First-principles data

Calculations on triclinic calcium metagermanate (CaGeO$_3$) (space group No. 2) with r2SCAN yield a high-frequency dielectric constant ε$_∞$ of 3.10, a lowest optical phonon frequency of 63 cm^-1, a maximum phonon frequency ω$_{max}$ at Γ (with NAC) of 859 cm^-1 and a dielectric factor 1/ε∞ − 1/ε0 in the Fröhlich coupling of 0.225.